First-principles data

* α-cristobalite SiO2(101) with 4.9 single silanols per nm², band of the bend of OH bonded to Hf and Zr (mixed with the Zr-O stretch of OH bonded to Hf and Zr; the 3rd highest in wavenumber of 3 such; one mode per cell) at the reacting site after the step Zr-O-H* + HfCl4 → Zr-O-HfCl3* + HCl (earlier: ZrCl4 binds at O-H and loses Cl as HCl, then H2O replaces the grafted group's Cl with OH, releasing HCl (three times)), 1.6 nm² cell: PBEsol (remark: not checked against measurements; the product may have lower forms) I_IR per cell (E ⊥ surface) 69 km/mol